Simulation summary

Q: What does DFT (r2SCAN) give for Nb5Al2Sb (I4/mcm)?
A: The plasma frequency ω_p is 2.50 eV, the rms Fermi velocity ⟨v_F²⟩^(1/2) is 3.82 ×10⁵ m/s, the bulk resistivity × electron mean free path is 32.0 ×10⁻¹⁶ Ω m², the min. plasma freq. is 2.50 eV, the plasma frequency along the direction where it is highest is 2.52 eV and the ρλ along the most favorable axis is 31.2 ×10⁻¹⁶ Ω m².